Simulation summary

When RuRh4Al5 (space group P4/mmm) is calculated with HSE06, the volume per atom is 13 A^3/atom.
We ran EAM (force field) on Zr4PdAg (space group I422) and found that its volume per atom is 21 A^3/atom.
When SnGe5S2Te4 (space group Cm) (+1% uniaxial strain along [100]) is calculated with HSE06, the volume per atom is 27 A^3/atom.
When LN-type TiZnO3 is calculated with optB88-vdW, the volume per atom is 11 A^3/atom.